Calculated properties

| Compound | System | Theory | Remark | Result |
|---|---|---|---|---|
| H-terminated Si₀.₅Ge₀.₅(100)-(2×1) (one H per dimer atom) | reaction Ge-H* + MoOCl4 → Ge-MoOCl3* + HCl, 1.22 nm² slab cell, gas phase at 10 Pa | transition-state theory on optB88-vdW//r2SCAN+rVV10 | r2SCAN+rVV10 missed its lab check on sticking probabilities; an electron probably moves on adsorption; one random arrangement of the alloy; with estimated vibrations | Arrhenius activation energy of the reaction from the adsorbed state (250 °C) 0.87 eV; log10 of the rate constant of the reaction from the adsorbed state in s⁻¹ (250 °C) 4.7 |
| amorphous HfO₂ surface with an OH density of 6.7 nm⁻² | reaction O-H* + Hf(OiPr)4 → O-Hf(OiPr)3* + iPrOH (Hf(OiPr)4 = tetraisopropoxohafnium) at a full inhibitor layer of bis(dimethylamino)dimethylsilane (bound by SiMe2(NMe2)2 + H* → SiC4H12N* + C2H7N; 1.7 per nm²), less one molecule per cell,, 1.19 nm² slab cell, gas phase at 10 Pa | transition-state theory on ωB97M-V//r2SCAN+rVV10 | not checked against measurements; crowded by its periodic images; one patch of a glass that a learned potential made; with estimated vibrations | log10 of the net rate per site in s⁻¹, ignoring competing reactions (150 °C) 4.1; log10 of the net rate per site in s⁻¹, ignoring competing reactions (250 °C) 4.1; log10 of the net rate per site in s⁻¹, ignoring competing reactions (350 °C) 4.0 |